Simulation summary

| crystal | space group | theory | result |
|---|---|---|---|
| BaMg₃ | #63 | r²SCAN | barium 5p occupation number per atom 6.0; normalized first moment of the occupied Ba 5p projected density of states about E_F -14.14 eV |
| Ag3Zn7Ga2 | P2/m | r²SCAN | d_NN(Zn–Ga) 2.53 angstrom; first-neighbor distance r(Zn–Zn) 2.57 angstrom; d_NN(Ag–Zn) 2.64 angstrom; first-neighbor distance r(Ag–Ag) 2.79 angstrom |